## KTlMn₂Cl₆ (potassium thallium manganese chloride) in C2/c, monoclinic
r2SCAN+U+rVV10 results
principal EFG component Vzz at the Mn site: -3.31 ×10²¹ V/m²
η of the EFG at Mn: 0.90
Mn quadrupolar coupling constant CQ (absolute value): 26.4 MHz
Mn NQR frequency ν_NQR (highest line): 7.10 MHz